Within r2SCAN+rVV10, an antiparallel bilayer of HfS2 with its upper layer shifted 5/12 of the cell's long diagonal from AbC CbA stacking (at -4% biaxial strain, sites lettered from the bottom, anions in capitals, AbC AcB is at 1/3) (remark: not checked against measurements) is found to have an energy relative to AbC AcB stacking of 6.18 meV per unit cell, an interlayer spacing between the facing atomic planes of 3.112 Å and an electrostatic potential step (vacuum above minus below) of 44.1 mV.

antiparallel bilayer SnSe$_2$ with eclipsed interfacial anions (AbC CbA stacking) (-2% equibiaxial strain, bottom-up stacking notation, uppercase anions) was studied in rev-vdW-DF2 (remark: not checked against measurements; sensitive to the choice of valence shells), where its energy relative to AbC AcB stacking equals 94.01 meV per unit cell and its interlayer spacing between the facing atomic planes equals 3.789 Å.

Within rev-vdW-DF2, a 180°-twisted ZrSe$_2$ bilayer shifted halfway from AbC AcB to AbC BaC stacking (+4% equibiaxial strain, bottom-up stacking notation, uppercase anions) (remark: not checked against measurements; sensitive to the choice of valence shells) is found to have an energy relative to AbC AcB stacking of 14.26 meV per unit cell and an interlayer spacing between the facing atomic planes of 3.164 Å.

Within r2SCAN+rVV10, an antiparallel bilayer of PtSe2 with its upper layer shifted 1/6 of the cell's long diagonal from AbC CbA stacking (at +4% biaxial strain, sites lettered from the bottom, anions in capitals, AbC AcB is at 1/3) (remark: not checked against measurements) is found to have an energy relative to AbC AcB stacking of 97.60 meV per unit cell, an interlayer spacing between the facing atomic planes of 3.402 Å and an electrostatic potential step (vacuum above minus below) of 13.6 mV.

a 180°-twisted HfSe$_2$ bilayer shifted halfway from AbC AcB to AbC BaC stacking (+4% equibiaxial strain, bottom-up stacking notation, uppercase anions) was studied in r2SCAN+rVV10 (remark: not checked against measurements), where its energy relative to AbC AcB stacking equals 14.06 meV per unit cell and its interlayer spacing between the facing atomic planes equals 3.297 Å.